{"formula": "Na5Tb4Si4O16F", "sg": "#82", "xc": "r2SCAN, quasi-harmonic to first order", "direction-averaged linear expansion coefficient αL(300 K) computed with the r2SCAN functional [ppm/K]": 10.1, "average linear thermal expansion coefficient from 300 to 1000 K calculated with r2SCAN [ppm/K]": 11.4, "r2SCAN-calculated mean Grüneisen constant at 300 K": 1.37, "αV BT (300 K, r²SCAN) [MPa/K]": 3.46}
{"formula": "Ba3Nd2F12", "sg": "#174", "xc": "DFT-LDA", "ρ_calc [g/cm^3]": 5.74, "decomposition energy ΔEd (compound minus competing phases) [meV/atom]": 60}
{"formula": "oxygen difluoride(110) surface", "sg": "#41", "xc": "r2SCAN+rVV10", "valence band maximum below the vacuum level [eV]": 8.09}
{"formula": "TiVOs6B16", "sg": "P-6m2", "xc": "r²SCAN", "enthalpy of formation [eV/atom]": -0.38}
{"formula": "double perovskite barium indium tantalate", "xc": "r²SCAN", "enthalpy of formation [eV/atom]": -2.98}
{"formula": "BiSc2Te3", "sg": "#164", "xc": "r2SCAN+D4", "cell volume per atom [Å³ per atom]": 31.4}
{"formula": "BiZr3Te2", "sg": "P-62m", "xc": "r²SCAN", "cell volume per atom [Å³ per atom]": 24.9}
{"formula": "Mo3GeSi5", "sg": "Fmm2", "xc": "GGA-PBEsol", "cell volume per atom [Å³ per atom]": 13.5}